DFT results

compound; space group; system; theory; remark; result
Mg₃Zn₂O₅ (010) surface; Immm; slab thickness = 4.3 Å; GGA-PBE; -; γ_surf 0.75 J/m²
VTaNbC₃; P3m1; Hf_Nb defect, substituted fraction x = 1/4; revTPSS; doubtful: the cells may differ in a second way, such as a distortion that only some of them made, so their differences needn't come from the stated change; electronic DOS in a window of about ±0.4 eV centered on the Fermi energy 0.362 states/eV per atom